First-principles data

With HSE06, we obtain for LuOF (P4/nmm) a calculated least direct gap of 6.46 eV and a calculated band gap with spin-orbit coupling of 6.25 eV. With HSE06, we obtain for Al3SbTe3 (Pna21) a calculated least direct gap of 2.14 eV and a calculated band gap with spin-orbit coupling of 1.78 eV. Calculations on NaBaBi(BO3)2 (P-1) with HSE06 yield a calculated least direct gap of 4.85 eV. Calculations on Mg2SnO4 (Pnma) with HSE06 yield a calculated least direct gap of 3.63 eV and a calculated band gap with spin-orbit coupling of 3.63 eV. With HSE06, we obtain for Bi3O4I (Pna2_1) a calculated least direct gap of 3.69 eV and a calculated band gap with spin-orbit coupling of 3.12 eV. With HSE06, we obtain for Zn2ZrTiN4 (Pc) a calculated least direct gap of 2.86 eV, a calculated band gap with spin-orbit coupling of 2.73 eV, a density of 5.91 g/cm³ and an energy above competing phases of 37 meV/atom. With HSE06, we obtain for MgMoN2 (P-6m2) a calculated least direct gap of 2.15 eV and a calculated band gap with spin-orbit coupling of 0.87 eV. With HSE06, we obtain for LiTmHfSe4 (P4_122) (remark: 4f levels left out) a calculated least direct gap of 2.00 eV.